Calculated properties

[r2SCAN+rVV10] O₅SiSn₃ (space group No. 174): volume per atom = 16.6 Å³ per atom
[DFT-r2SCAN] Rb4MoS5 (space group P21): volume per atom = 35.9 Å³ per atom
[r2SCAN+U+rVV10] CrF5 (space group Pbcm): volume per atom = 12.9 Å³ per atom
[DFT-PBEsol] Cr₄LuScSi₄ (space group No. 123): volume per atom = 14.8 Å³ per atom
[r2SCAN+U] RbTlFeCrVO5(PO4) (space group Pnma): volume per atom = 14.7 Å³ per atom
[DFT-r2SCAN] MgCoC (space group Pnma): volume per atom = 11.1 Å³ per atom
[r2SCAN+rVV10] As₃PSn₂Zn₂ (space group No. 5): volume per atom = 24.3 Å³ per atom
[DFT-r2SCAN] Hf₅MoN₆ (space group No. 12): volume per atom = 11.4 Å³ per atom